Calculated properties

alpha-cristobalite SiO2 (101) surface carrying 4.9 × 10¹⁴ single silanols/cm², band of the bend of CH bonded to two C (mixed with the motion of the slab's own bonds; the 8th highest in wavenumber of 8 such; one mode per cell) at the reacting site after the step O-H* + SiPh(OMe)3 → O-SiPh(OMe)2* + MeOH, simulation cell of 1.6 nm² by rev-vdW-DF2 (remark: not checked against measurements; the product may have lower forms; less sure, as it couples to atoms that were held) => infrared intensity per cell for polarization perpendicular to the surface 0.2 km/mol